## Ru₂Al₃ (I4/mmm), Bi solute, chemical potentials bounded by the elemental phases or spontaneous vacancy formation, competing compounds not considered
PBEsol on r²SCAN geometries results
remark: the same calculation in r2SCAN missed its lab check; this route is in doubt
equilibrium activation energy of diffusion by Ru vacancies, from its most stable site (Ru-rich): 7.75 eV
equilibrium activation energy of diffusion by Al vacancies, from its most stable site (Ru-rich): 2.98 eV
equilibrium activation energy of diffusion by Ru vacancies, from its most stable site (Al-rich): 3.59 eV
equilibrium activation energy of diffusion by Al vacancies, from its most stable site (Al-rich): 4.41 eV

## reaction MoO₂Br₂* + Si* → MoO₂Br* + SiBr* on Si-terminated Mo₃Si(110) precovered with 17.7 Si per nm², slab cell with a surface area of 1.35 nm²
optB88-vdW//rev-vdW-DF2 results
remark: the same calculation in rev-vdW-DF2 missed its lab check on clean surfaces' barriers; the surface itself rearranges; the layer rearranges into a higher form than its reference, and a lower one may exist; the search may have missed a lower arrangement of the layer; a lower path, on which other bonds change too, may exist
reverse activation barrier from the separately adsorbed products: 0.80 eV
energy of the transition state less that on the clean surface, both relative to the gas: 0.56 eV

## GaN, Mo in an interstitial position, charge +2, spin 1, about Cs symmetry, nucleus: Ga with 4 N at 1.93 to 1.96 Å, 3.88 Å from the atom with the most spin
r²SCAN on HSE06 geometries results
quadrupole coupling eQVzz/h of ⁶⁹Ga: 5.05 MHz
net spin on the atom (in its Voronoi cell): 0.014 electrons

## TiTaN2 (I41/amd), Zn migration by the interstitial mechanism, an ordered alloy
r²SCAN results
remark: not checked against measurements
migration barrier (along [100]): 0.84 eV
migration barrier (in all three dimensions): 0.92 eV
solution energy at the highest saddle (against bulk Zn): 9.47 eV

## amorphous In-Ga oxide (In:Ga = 2:1), O atom (bonded to 2 In and 1 Ga at 1.84 to 2.21 Å), defect-free, quenched sample 5
r²SCAN results
remark: such values missed their lab check; a learned potential made the glass
quadrupole coupling C_Q of ¹⁷O: 5.40 MHz
field-gradient asymmetry η: 0.23

## an O vacancy near the interface of orthorhombic HfO2(100) on amorphous SiO2, 5.9 Å into the amorphous SiO2 from interface 2, at a site bonded to 2 Si
r²SCAN results
remark: one site in one model; shallow levels aren't counted
stable charge with the Fermi level at the VBM of orthorhombic HfO2: 2 e
stable charge with the Fermi level at the CBM of orthorhombic HfO2: 0.00 e

## (110)-oriented silicon with hydrogen surface termination outside the reaction site, band of the bend of GeH bonded to Ge and two Si (2 modes per cell) at the reacting site after the step GeH4(g) → GeH3* + H* (at two bonded surface atoms (bare Ge and bare Ge)), 1.3 nm² per periodic cell
r²SCAN+rVV10 results
remark: not checked against measurements; the product may have lower forms
infrared intensity (per cell, field normal to the surface): 1.0 km/mol

## reaction Ni(Me-amd)2(g) + 4 Zn(C2H5)2(g) → Ni(s) + 4 Zn(g) + 10 C2H4(g) + 4 HCN(g) + 7 H2(g), Me-amd: N,N'-dimethylacetamidinate
r²SCAN+rVV10//rev-vdW-DF2 results
remark: this method missed its lab check, putting depositions too far uphill
electronic reaction energy: 18.63 eV
reaction free energy with each gas at 1 bar (200 °C): 3.79 eV
reaction free energy with each gas at 1 bar (300 °C): 1.16 eV
reaction free energy with each gas at 1 bar (400 °C): -1.47 eV

## MFM capacitor at 0 V (ferroelectric: Pca21 Hf₀.₅Zr₀.₅O₂ (111), both electrodes: Ir (111)), 6 cation planes thick, ordered alloy, fcc Ir strained to fit the film, abrupt single-domain model, polarization counted from cubic fluorite, with 1 O removed for each outermost cation at its top interface, at the top electrode
RPBE on r²SCAN+rVV10 geometries results
remark: the same calculation in r2SCAN+rVV10 missed its lab check; includes any change in the interface's bonding
change in the electron barrier on polarization switching (pointing away from the electrode minus toward it): 0.25 eV

## monolayer NbOClBr in the NbOI₂ structure with alternating Cl and Br bridges and metal–metal dimers across the Cl bridges, optimized from a polar starting geometry
r²SCAN results
remark: not checked against measurements
lattice constant along the metal-oxygen chain axis: 3.883 Å
lattice constant along the halogen-bridged axis: 6.907 Å
thickness between its outer atomic planes: 3.90 Å
metal dimerization (long minus short metal-metal distance across the halogen bridges): 1.030 Å
in-plane 2D polarization: 150 pC/m
effective charge of a metal atom over its polar displacement: 9.6 e

## substitutional Ru on a Si site at the C54 TiSi₂(001)/Si-terminated 3C-SiC(111) coincidence interface, area per solute 0.59 nm², commensurate at 3:7 surface cells, twist angle of 10.7°, in-plane strains of 1.6% and 1% in SiC, lattice axes labelled a < b < c
GGA-PBEsol results
remark: the same calculation in r2SCAN missed its lab check; an idealized interface, with no sites tried inside the SiC; may depend strongly on the coverage
Rice-Wang change in the work of separation per solute atom (negative if embrittling) (solute on the TiSi2 fracture surface): 0.90 eV

## RP-type layered perovskite Ca₅Hf₄O₁₃, space group Cmc2_1, stress-free, a ≤ b (ideal Ruddlesden-Popper axes), single-domain crystal at 0 K under fixed strain
r²SCAN+rVV10 with PBEsol's Born charges and ε∞ results
remark: not checked against measurements
permittivity between fields of ±1 MV/cm (along c): 22.7
polarization induced by 1 MV/cm (along c): 1.92 μC/cm²
energy density stored at 1 MV/cm (along c): 0.95 J/cm³

## clean (110) face of GaAs, neutral O atom on As's site, in-plane supercell area 1.35 nm²
r²SCAN+rVV10 results
remark: includes a rearrangement of the surface; the dopant has lost some of that site's bonds
Bader charge of the O atom (in the second atomic layer): -1.30 e

## protonolysis reaction Ta(OH)₃Cl₂(g) + H₂O(g) → Ta(OH)₄Cl(g) + HCl(g)
transition-state theory with Eckart tunneling on ωB97M-V//ωB97X-D3(BJ) results
remark: this method missed its lab check on rates
log10 of the rate constant in cm³ molecule⁻¹ s⁻¹ (100 °C, high-pressure limit): -14.5
log10 of the rate constant in cm³ molecule⁻¹ s⁻¹ (200 °C, high-pressure limit): -14.2
log10 of the rate constant in cm³ molecule⁻¹ s⁻¹ (300 °C, high-pressure limit): -14.1
log10 of the rate constant in cm³ molecule⁻¹ s⁻¹ (400 °C, high-pressure limit): -13.9

## ordered Mg₀.₂₅Zn₀.₇₅Se (P4̄3m), Zn-site B, ordered phase of the alloy
G₀W₀@r²SCAN + r²SCAN relaxation energies results
remark: a charge may not be stable; the host's gap may be too narrow; not converged with the cell's size; not checked against measurements
transition level above valence band (+1/-1): 2.92 eV

## (101) surface of α-cristobalite SiO₂ with 4.9 Q³ silanols/nm², band of the Si-O stretch of OH bonded to Al and Si (one mode per cell) at the reacting site before the step Al-O-H* + Hf(NMe2)4 → Al-O-Hf(NMe2)3* + HNMe2 (earlier: AlMe3 monomer binds at O-H and loses Me as CH4, then H2O replaces the grafted group's Me with OH, releasing CH4 (twice)), 1.6 nm² per periodic cell
GGA-PBEsol results
remark: not checked against measurements; less sure, as it couples to atoms that were held
infrared intensity (per cell, field normal to the surface): 17 km/mol